Computed values

1. Fr2KYI6 in Fm-3m: r²SCAN+rVV10 electron density-of-states effective mass 5.9 m0, NC (300 K) 3.6e+20 cm⁻³, splitting between the lowest and second-lowest conduction bands 0.00 eV, effective hole mass 1.6 m0, hole DOS mass mdh 6.2 m0, effective valence band density of states (300 K) 3.9e+20 cm⁻³
2. Ce7Ni3 in P6_3mc: DFT-r2SCAN R(450 nm) 60 %, R(550 nm) 58 %, R(633 nm) 61 %, R(650 nm) 62 %